Calculated properties

Hf4ZrGa (C2/m) / r²SCAN / mean Bader charge on hafnium atoms 0.21 e / mean Bader charge on zirconium atoms 0.51 e / mean Bader charge on gallium atoms -1.34 e
YbAgAuSi2 (I-4m2) / r²SCAN / mean Bader charge on ytterbium atoms 1.49 e / mean Bader charge on silver atoms -0.29 e / mean Bader charge on gold atoms -0.96 e / mean Bader charge on silicon atoms -0.12 e